Calculated properties

CHGNet 0.3.0 (machine-learned potential) predicts that platinum nickel silicide (PtNiSi2) (Pmc21) ((010) in-plane biaxial strain of +2.4%) has an atomic volume of 14.1 Å3/atom.